First-principles data

LDA predicts that Pca2₁ ZrO₂ with 6.25% Ce on the cation sites ((001) thin film, in-plane biaxial strain +2%, one Zr₃₀Ce₂O₆₄ quasirandom supercell, homogeneous ferroelectric switching along the polar/spacer layer-exchange path) (remark: not checked against measurements) has a transition-state energy for polarization switching, relative to the initial polar state of 34.5 meV per formula unit, an energy of the polarization-reversed state with respect to the starting state, for a fixed dopant arrangement of 0.0 meV per formula unit and a spontaneous polarisation along c, taken as half the switched charge of 47.4 μC/cm².
HSE06 on r2SCAN geometries predicts that an O atom (bonded to 3 Ga; 3.36 Å from the defect) at an O vacancy with one H 2.9 Å away (charge -1; as H on metal; the missing O was bonded to 3 Ga; the metals nearest to the vacant site are Ga at 1.6 Å, Ga at 1.6 Å, Ga at 2.1 Å, Ga at 3.4 Å and Ga at 3.4 Å) in a-GaZnO (Ga:Zn = 5:1) (remark: such values missed their lab check; a learned potential made the glass; metals trap two of the electrons) has a C_Q(¹⁷O) of 5.06 MHz.
HISS gives interstitial O next to interstitial O in InGaZnO4 (space group P2/m) (with its cations ordered, net spin 0 μB at charge +2 and 1 μB at charge +1, in a metastable form at charge +2) (remark: a lower electronic state was found; one charge is never the lowest (negative U); the pair isn't bound at some charges; one vibration describes it poorly; such values missed their lab check) a Huang–Rhys factor S for relaxation in charge state +2 from the geometry of charge state +1 of 46, an effective vibrational quantum ħΩ at charge +2 along the generalized coordinate Q between charge states +2 and +1 of 38 meV and an effective vibrational quantum ħΩ at charge +1 along the generalized coordinate Q between charge states +2 and +1 of 38 meV.
RPBE on r2SCAN geometries predicts that Pd solute in WC (space group No. 187) (chemical potentials bounded by the elemental phases or spontaneous vacancy formation, competing compounds not considered) (remark: the same calculation in r2SCAN missed its lab check; this route is in doubt) has an equilibrium Ea for C-vacancy-assisted diffusion from the ground-state site, W-rich of 8.57 eV and a C-rich equilibrium activation enthalpy of diffusion via V_C, with its most stable site as the zero of energy of 9.79 eV.